Calculated properties

Ta₈CaPd₇ (Cm), short dopant–dopant distance by r2SCAN → energy change ΔE on forming the pair from isolated defects -0.351 eV
In₅GaSb₆ (C2), (100)-oriented surface, 6.8-Å-thick slab by r2SCAN → ionization energy 4.80 eV
Ca₂Pt₃InAl₄ (P4̄m2) by LDA → electronic DOS in a window of about ±0.4 eV centered on the Fermi energy 0.477 states/eV per atom
ordered Mg₀.₂₅Cd₀.₇₅S₀.₅Se₀.₅ (R3m), Na(Mg) defect, sublattice concentration 1/4 by r2SCAN → computed max. energy gap near E_F 1.583 eV, computed occupied-unoccupied gap 0.000 eV